DFT results

Crystal	Symmetry	System	Method	Calculated band gap [eV]	experimental value
BaCaMnCoO5	#139	uniaxial strain ε = +2% along [001]	optPBE-vdW	0.00	-
chalcostibite copper antimony disulfide	-	uniaxial strain ε = -1.2% along [010]	HSE06	1.79	CuSbS2 (Pnma): band gap = 1.5 eV (direct, p-type)